Computed values

r2SCAN gives rock-salt ScN (Fm-3m) an average DOS within approximately ±0.4 eV of the Fermi level of 0.016 states/eV per atom.
rVV10 gives Br substituting for Cl in BaBi4O6Cl2 (I4/mmm) (1 in 4) an average DOS within approximately ±0.4 eV of the Fermi level of 0.199 states/eV per atom.
r2SCAN predicts that Cu replacing Al (Cu_Al) (site 2 of 2) in Al4Zr2C5 (C2/m, no. 12) (site fraction 1/12) has an average DOS within approximately ±0.4 eV of the Fermi level of 0.251 states/eV per atom.
r2SCAN predicts that a neutral Mg vacancy in MgZr4InC2 (P-6m2) (32-atom cell) has an average DOS within approximately ±0.4 eV of the Fermi level of 0.482 states/eV per atom.
r2SCAN gives WRhPtNi (I-4m2, no. 119) an average DOS within approximately ±0.4 eV of the Fermi level of 0.688 states/eV per atom.
OFR2 gives In3Bi3Se8 (R-3m) an average DOS within approximately ±0.4 eV of the Fermi level of 0.249 states/eV per atom.
MGGAC predicts that Hf4TaC3N2 (Cm, no. 8) has an average DOS within approximately ±0.4 eV of the Fermi level of 0.230 states/eV per atom.
HISS gives Pt substituting for Ir (site 1 of 2) in W2Ir3Co3 (Amm2) (1 in 12) (remark: doubtful: the cell isn't fully relaxed) an average DOS within approximately ±0.4 eV of the Fermi level of 0.282 states/eV per atom, a spin polarisation in the vicinity of the Fermi level of 24.38 %, a total magnetic moment per cell of 24.71 μ_B and a maximum site-projected spin moment of 2.157 μ_B.